Calculated properties

At the HSEsol level, Y4Ni2ZnGa in R-3m, rhombohedral shows a density of states within about 0.2 eV of the Fermi level of 0.532 states/eV per atom.

At the r²SCAN level, RbHf2Cl6 in P-31m, trigonal shows a density of states within about 0.2 eV of the Fermi level of 0.896 states/eV per atom.